intermetallic Co$_3$Ag$_6$Sn$_2$Bi in P3m1
functional: PET-OMat-S (machine-learned potential)
remark: without LO-TO splitting
highest optical phonon frequency at Γ: 248 cm^-1

Ag$_3$PO$_4$ (silver orthophosphate) in P-43n, +2.25% biaxial strain in (001), no Poisson relaxation
functional: PBE0
computed electronic band gap: 2.47 eV